Relaxed structures from a DFT study of an N vacancy near the interface of Al2SiO5 on GaN(0001)

They can include metastable forms and reference structures, such as a clean host or a free molecule. Learned potentials proposed many of the starting structures, and made any amorphous part.

A periodic cell (Al60Ga150H8N149O152Si30, charge +1), relaxed in HSE06:
549
Lattice="11.037 11.47 0 -11.92 11.47 0 0.5053 -0.5656 23.5528" pbc="T T T"
N 4.952 6.28 -0.002
N -10.487 10.132 0.046
N -8.342 12.393 0.039
N 3.135 12.391 0.042
N 0.464 1.657 0.072
N 2.69 3.963 0.101
N -3.413 5.548 0.088
N -1.21 7.846 0.075
N -4.254 8.596 0.059
N 7.224 8.595 0.061
N 0.978 10.137 0.055
N -2.114 10.866 0.089
N 9.374 10.865 0.087
N 0.01 13.131 0.064
N 2.24 15.427 0.092
N -3.862 17.016 0.092
N -1.643 19.308 0.08
Ga 3.621 7.536 0.547
Ga -3.48 12.182 0.512
Ga 8.014 12.194 0.501
Ga -6.543 12.96 0.495
Ga 4.934 12.956 0.505
Ga 7.124 15.197 0.548
Ga 3.188 18.997 0.537
Ga -0.801 3.002 0.647
Ga 1.412 5.297 0.643
Ga -1.611 6.002 0.621
Ga -4.794 6.816 0.636
Ga -5.639 9.832 0.565
Ga 5.837 9.826 0.571
Ga -8.667 10.555 0.598
Ga 2.804 10.553 0.602
Ga -4.364 15.199 0.564
Ga -7.419 15.982 0.592
Ga 4.053 15.979 0.585
Ga 0.963 16.762 0.626
Ga -2.061 17.469 0.622
Ga -5.24 18.289 0.639
Ga 0.571 8.333 0.671
Ga -2.554 9.078 0.736
Ga -11.818 11.373 0.722
Ga -0.349 11.379 0.728
Ga -9.682 13.663 0.7
Ga 1.788 13.657 0.696
Ga -1.246 14.47 0.657
Ga 0.141 19.794 0.658
Ga -2.995 20.545 0.729
N -3.888 3.741 2.518
N -7.866 7.561 2.533
N 3.608 7.562 2.546
N -5.638 9.884 2.531
N 5.838 9.88 2.536
N -3.461 12.156 2.493
N 8.022 12.16 2.483
N -6.529 12.915 2.481
N 4.948 12.914 2.485
N -4.331 15.207 2.529
N -0.798 2.981 2.595
N 1.422 5.297 2.595
N -1.66 6.042 2.579
N -4.763 6.812 2.591
N 0.551 8.336 2.603
N -8.725 10.618 2.56
N 2.747 10.618 2.565
N -11.831 11.377 2.638
N -0.358 11.38 2.646
N -9.633 13.664 2.625
N 1.841 13.661 2.62
N -1.24 14.448 2.602
N -7.415 15.967 2.563
N 4.061 15.968 2.556
N 0.977 16.764 2.58
N -2.105 17.505 2.578
N -5.208 18.277 2.595
N 0.115 19.8 2.591
N -2.983 20.568 2.645
N -2.541 9.102 2.651
Ga 0.519 1.702 3.245
Ga -2.577 2.469 3.174
Ga 2.746 4 3.202
Ga -0.343 4.769 3.216
Ga -3.439 5.526 3.185
Ga -6.539 6.287 3.174
Ga 4.936 6.287 3.183
Ga 1.876 7.066 3.241
Ga -1.214 7.819 3.242
Ga -4.332 8.597 3.214
Ga 7.145 8.591 3.209
Ga -7.401 9.339 3.177
Ga 4.071 9.341 3.183
Ga -10.481 10.114 3.23
Ga 0.994 10.119 3.246
Ga -2.139 10.9 3.24
Ga 9.341 10.898 3.221
Ga -5.215 11.659 3.179
Ga 6.266 11.656 3.171
Ga -8.279 12.396 3.198
Ga 3.196 12.395 3.201
Ga -3.019 13.936 3.186
Ga -6.095 14.697 3.171
Ga 5.385 14.698 3.163
Ga 2.301 15.467 3.193
Ga -0.784 16.236 3.216
Ga -3.885 16.993 3.19
Ga 1.439 18.529 3.228
Ga -1.654 19.284 3.229
Ga 0.079 13.171 3.257
N -2.563 2.468 5.131
N -3.435 5.533 5.146
N -6.531 6.294 5.135
N 4.94 6.289 5.145
N -7.402 9.356 5.144
N 4.066 9.355 5.15
N -5.207 11.663 5.142
N 6.273 11.654 5.135
N -3.002 13.936 5.146
N -6.092 14.702 5.131
N 5.389 14.703 5.124
N -3.88 16.993 5.148
N 0.529 1.701 5.192
N 2.743 3.996 5.164
N -0.34 4.766 5.164
N 1.864 7.07 5.188
N -1.217 7.839 5.189
N -4.327 8.607 5.168
N 7.147 8.594 5.162
N -10.495 10.123 5.178
N 0.982 10.13 5.196
N -2.123 10.9 5.187
N 9.355 10.895 5.166
N -8.292 12.406 5.163
N 3.188 12.406 5.162
N 0.094 13.169 5.204
N 2.3 15.462 5.154
N -0.778 16.231 5.162
N 1.429 18.534 5.175
N -1.658 19.298 5.176
Ga 0.086 -0.087 5.81
Ga 2.301 2.217 5.796
Ga -0.802 2.985 5.779
Ga -3.886 3.744 5.763
Ga 4.513 4.509 5.788
Ga 1.428 5.278 5.793
Ga -1.665 6.045 5.779
Ga -4.771 6.812 5.769
Ga 6.704 6.8 5.772
Ga -7.834 7.572 5.788
Ga 3.64 7.573 5.801
Ga 0.551 8.35 5.831
Ga -2.56 9.11 5.808
Ga 8.916 9.102 5.781
Ga -5.649 9.883 5.803
Ga 5.823 9.869 5.792
Ga -8.726 10.617 5.799
Ga 2.753 10.624 5.823
Ga -0.354 11.388 5.841
Ga -3.449 12.165 5.815
Ga 8.033 12.165 5.79
Ga -6.53 12.934 5.789
Ga 4.949 12.929 5.779
Ga 1.868 13.684 5.811
Ga -1.236 14.451 5.789
Ga -4.332 15.208 5.779
Ga 4.068 15.983 5.767
Ga 0.989 16.743 5.788
Ga -2.109 17.503 5.772
Ga 0.111 19.811 5.809
N -0.795 2.989 7.73
N -3.88 3.747 7.719
N 4.511 4.506 7.747
N 1.434 5.282 7.742
N -1.648 6.054 7.724
N -4.769 6.822 7.724
N 6.703 6.797 7.726
N -7.828 7.577 7.736
N 8.921 9.099 7.733
N 8.046 12.166 7.742
N -6.558 12.948 7.746
N 4.944 12.939 7.732
N -1.219 14.456 7.741
N -4.333 15.203 7.733
N 4.065 15.991 7.724
N 0.998 16.752 7.739
N -2.094 17.503 7.716
N 0.079 -0.089 7.774
N 2.288 2.214 7.777
N 3.645 7.572 7.75
N 0.565 8.37 7.787
N -2.554 9.113 7.766
N -5.651 9.906 7.762
N 5.82 9.873 7.751
N -8.735 10.616 7.772
N 2.748 10.627 7.791
N -0.361 11.389 7.812
N -3.445 12.17 7.769
N 1.866 13.685 7.785
N 0.125 19.83 7.762
Ga -0.33 4.769 8.348
Ga -3.428 5.548 8.303
Ga 6.271 11.667 8.35
Ga -8.3 12.398 8.329
Ga -0.763 16.237 8.349
Ga -3.873 16.999 8.316
Ga -1.655 19.296 8.324
Ga 0.501 1.703 8.368
Ga -2.552 2.483 8.367
Ga 2.753 4.015 8.379
Ga -6.526 6.293 8.385
Ga 4.942 6.284 8.402
Ga 1.887 7.068 8.383
Ga -1.209 7.842 8.367
Ga -4.332 8.609 8.377
Ga 7.151 8.581 8.354
Ga -7.398 9.341 8.411
Ga 4.065 9.336 8.437
Ga -10.5 10.144 8.432
Ga -2.143 10.889 8.445
Ga 9.341 10.871 8.401
Ga -5.229 11.709 8.414
Ga 3.202 12.405 8.408
Ga 0.086 13.181 8.398
Ga -2.983 13.959 8.372
Ga -6.096 14.711 8.431
Ga 5.384 14.727 8.358
Ga 2.316 15.485 8.386
Ga 1.452 18.536 8.367
Ga 0.99 10.151 8.47
N -3.402 5.562 10.231
N -3.836 17.014 10.247
N 0.476 1.697 10.331
N -2.539 2.496 10.333
N -0.31 4.763 10.301
N -6.524 6.277 10.343
N 1.896 7.06 10.317
N -1.174 7.836 10.309
N -4.352 8.612 10.326
N 7.146 8.566 10.296
N 6.271 11.69 10.284
N -5.271 11.79 10.341
O -8.433 12.34 10.283
N -2.946 13.988 10.317
N 5.384 14.745 10.309
N -0.731 16.239 10.312
N 1.466 18.541 10.304
N -1.619 19.287 10.252
N 2.748 3.997 10.351
N 4.935 6.263 10.364
N -7.393 9.33 10.364
N 4.065 9.313 10.401
N -10.515 10.182 10.442
N -2.182 10.894 10.435
N 9.307 10.859 10.379
N 3.21 12.41 10.38
N 0.082 13.185 10.376
N -6.086 14.729 10.384
N 2.314 15.493 10.364
N 0.988 10.19 10.484
Ga -1.644 6.056 10.841
Ga -2.074 17.523 10.822
Ga 2.231 2.232 10.862
Ga -3.876 3.81 10.857
Ga 1.436 5.309 10.943
Ga -4.749 6.804 10.881
Ga 6.72 6.774 10.874
Ga 0.587 8.34 10.934
Ga 5.85 9.876 10.905
Ga -5.635 9.958 10.932
Ga 8.006 12.183 10.947
Ga 4.979 12.948 10.935
Ga 1.868 13.695 10.892
Ga -4.302 15.248 10.894
Ga 1.009 16.792 10.948
Ga 0.12 19.797 10.883
Ga -0.794 3.02 10.966
Ga 4.513 4.502 11.042
Ga -2.573 9.046 11.01
Ga 8.916 9.018 10.974
Ga -0.424 11.423 11.036
Ga 11.033 11.41 11.018
Ga -3.506 12.251 10.985
Ga -1.208 14.494 10.97
Ga 4.077 15.997 11.023
Ga -7.824 7.54 11.075
Ga 3.636 7.526 11.111
Ga -8.711 10.525 11.089
Ga 2.821 10.623 11.118
Ga -6.52 13.004 11.382
H -2.485 8.645 12.494
H -2.81 20.146 12.459
O 6.042 10.232 12.638
O -5.451 10.51 12.634
O 2.162 2.069 12.697
O -3.871 3.822 12.712
O -1.673 5.679 12.682
O -4.6 6.414 12.664
O 0.998 8.241 12.736
O -4.075 15.341 12.72
O -2.031 17.249 12.697
O -5.052 17.868 12.666
O 0.462 19.702 12.675
O 1.199 5.468 12.842
O -8.207 10.333 12.831
O 7.929 12.504 12.831
O -3.361 12.718 12.82
O 5.069 13.284 12.808
O 1.845 13.595 12.774
O -0.397 0.351 12.881
O -0.394 3.166 12.877
O 4.177 4.124 12.91
O 3.573 7.088 12.891
O 3.328 10.672 12.896
O -0.731 11.848 12.916
O -0.798 14.663 12.925
O 3.789 15.653 12.906
O 0.801 16.932 12.878
O 3.183 18.565 12.854
Al 6.734 13.717 13.418
Al -3.637 16.966 13.43
Al 0.576 1.771 13.5
Al -0.325 4.85 13.468
Al -3.259 5.445 13.499
Al 0.229 13.275 13.524
Al -8.089 13.691 13.476
Al -0.739 16.361 13.499
Al 3.493 13.734 13.585
Al 2.171 6.651 13.793
Al -2.314 11.708 13.827
Al 1.852 18.057 13.789
Al 9.079 11.584 13.866
O 8.211 9.993 14.015
O -3.276 10.214 13.977
Al -3.651 14.103 13.979
Si 6.521 9.986 14.112
Si -4.971 10.187 14.1
Si 0.149 20.271 14.128
Al -5.053 7.109 14.247
Si 0.604 8.866 14.168
Al 6.363 6.957 14.29
Si -8.608 10.765 14.319
O -0.935 9.008 14.433
O -10.166 10.215 14.411
Si 2.908 10.886 14.418
Si 3.961 16.24 14.437
Si 4.259 4.706 14.457
O -5.452 8.723 14.546
O 1.416 10.22 14.476
O -8.397 12.322 14.504
O -3.288 7.109 14.577
O -3.755 18.388 14.62
O -1.351 20.15 14.583
O 6.027 8.567 14.674
O -2.976 15.759 14.75
O 5.548 5.536 14.838
O -5.846 5.671 14.834
Al -2.593 8.707 14.783
O 3.046 12.471 14.761
O -2.733 4.553 14.912
Al -3.039 19.998 14.887
O -5.035 13.982 14.977
O 0.911 19.038 14.997
O 2.95 5.505 15.101
O 1.168 7.564 15.05
O 6.853 13.795 15.095
O -7.923 14.668 15.094
O 3.852 14.722 15.104
O 2.588 16.91 15.082
O 0.801 1.707 15.164
O -0.276 5.313 15.217
O 6.134 11.1 15.18
O -5.378 11.228 15.223
O -2.516 12.816 15.191
O 0.26 13.094 15.195
O -0.778 16.863 15.307
O 9.374 12.072 15.469
O -7.928 10.276 15.788
O 3.613 10.332 15.848
Si -1.675 4.821 16.026
Si -2.186 16.267 16.057
O -2.848 9.39 16.319
Al -0.099 18.289 16.308
Al 0.09 6.819 16.405
O 8.612 9.144 16.441
Al 1.022 0.769 16.531
Si -5.338 13.941 16.521
Al -6.33 11.136 16.641
Al 3.458 13.734 16.618
Si 6.393 13.854 16.582
Al 5.259 11.006 16.662
Al 0.761 12.486 16.672
Al -8.379 13.902 16.737
O 5.047 12.899 16.812
O -6.678 13.009 16.83
O -1.316 3.483 16.864
O -1.73 6.202 16.932
O -10.729 10.525 16.863
O 0.85 10.734 16.925
Al -2.465 12.983 16.948
O -1.831 14.892 16.881
O 1.767 3.501 16.975
Al 2.745 5.072 16.976
Al 9.072 12.519 17.048
O 1.204 15.013 16.958
Al 2.363 16.411 16.951
O -2.569 17.501 16.959
O -9.264 12.419 17.231
O 6.211 15.29 17.229
O -5.364 15.379 17.208
O -0.283 8.281 17.292
Al -8.832 10.611 17.336
O -0.727 19.531 17.338
O 1.414 6.208 17.418
Al 2.706 10.68 17.411
O 2.391 12.525 17.35
O 1.127 17.647 17.372
O -4.193 13.129 17.458
O 7.449 13.025 17.572
Al 0.219 3.227 17.698
O 3.98 3.909 17.725
O 3.818 6.629 17.724
O 3.591 15.242 17.664
O 3.522 18.001 17.667
O -4.701 6.761 17.764
O 6.595 6.771 17.767
Si -3.32 9.762 17.761
O -4.939 10.144 17.76
O 6.552 10.062 17.793
Al -0.263 14.789 17.782
O -0.215 1.322 17.862
Si 0.407 9.528 17.939
Si 8.142 9.577 17.863
O -0.609 12.939 17.874
Si -0.027 20.81 17.938
O -2.545 11.288 18.101
O 1.612 20.47 18.126
Al -2.979 6.765 18.224
O 2.02 9.103 18.198
O -7.282 10.779 18.177
O 4.263 10.792 18.217
O 8.966 11.053 18.253
Al -3.629 18.109 18.276
Al 2.079 18.762 18.44
Si -6.11 6.847 18.513
Al 2.344 7.355 18.464
Si 5.227 6.892 18.577
Al 5.12 15.49 18.574
Al -6.397 15.557 18.593
O -2.964 8.502 18.718
O 8.407 8.343 18.863
O -0.119 4.031 19.207
O -6.521 8.26 19.221
Al -6.051 10.016 19.18
O -0.28 10.261 19.166
Al -1.206 11.694 19.208
O -0.662 15.639 19.228
O -0.651 21.561 19.189
O -2.563 5.333 19.251
O 4.913 8.303 19.332
Al 5.452 10.043 19.253
Al 10.35 11.523 19.29
Al -4.403 13.212 19.36
Al 7.11 13.184 19.432
O -2.77 14.01 19.387
O -3.192 16.752 19.369
O -2.326 2.556 19.53
O 4.951 16.998 19.53
O 5.3 5.568 19.581
O 5.745 14.242 19.64
O -5.746 14.292 19.632
Si -1.683 4.087 19.676
Si -2.226 15.553 19.709
O 6.685 11.518 19.975
O -4.81 11.557 19.966
O 1.638 18.403 20.024
O 2.046 6.975 20.07
O -0.787 0.871 20.897
O -1.267 12.383 20.892
O -6.13 9.992 21.036
O 5.353 10.024 21.103
O 1.421 2.559 21.333
O -1.347 3.829 21.314
O 2.317 4.725 21.324
O -2.095 7.3 21.306
O -5.133 7.473 21.34
O -3.457 9.821 21.337
O -10.197 11.081 21.301
O 1.272 11.094 21.309
O -4.263 13.475 21.327
O 0.954 14.032 21.309
O -1.84 15.25 21.318
O 1.869 16.183 21.31
O -2.536 18.757 21.333
O 6.335 7.481 21.362
O -8.562 9.024 21.364
O 2.914 9.062 21.383
O 8.038 9.827 21.363
O 7.201 13.416 21.368
O -7.321 14.072 21.424
O 4.154 14.087 21.422
Al -2.048 2.15 21.52
Al -5.819 5.851 21.513
Al 5.629 5.871 21.537
O 0.299 6.033 21.498
Si 2.381 6.356 21.515
O 4.018 6.686 21.532
Al -6.881 8.421 21.549
Al 4.586 8.437 21.539
O 0.217 8.651 21.463
Si -4.732 10.779 21.456
Si 6.764 10.787 21.499
Si -5.695 14.407 21.515
Si 5.784 14.386 21.532
O 6.247 15.926 21.5
O -5.262 15.951 21.512
O -0.146 17.496 21.483
Si 1.96 17.812 21.486
O 3.602 18.132 21.494
O -0.213 20.104 21.472
Al 0.465 4.226 21.588
Al -2.508 13.587 21.583
Al -0.003 15.695 21.572
Al -3.562 8.115 21.724
Al 7.916 8.11 21.715
Al 0.832 0.985 21.773
Al 3.046 3.206 21.81
Si -9.965 9.58 21.826
Si 1.502 9.595 21.833
Al 0.362 12.457 21.76
Al 2.59 14.667 21.801
Si -0.612 7.318 21.874
Si -1.05 18.777 21.879
H -2.943 4.996 22.622
H -1.604 10.22 22.625
H 9.88 10.219 22.624
H -7.889 11.835 22.574
H 3.59 11.825 22.576
H -3.401 16.462 22.627
N -4.756 11.117 23.236
N 6.736 11.12 23.266
N -2.016 1.929 23.424
N 2.297 6.523 23.391
N -5.613 14.156 23.423
N 5.861 14.153 23.428
N 1.869 17.987 23.367
N 0.21 4.169 23.53
N -6.012 5.708 23.533
N -6.856 8.735 23.498
N 4.616 8.739 23.509
N -2.472 13.387 23.459
N -0.246 15.635 23.517
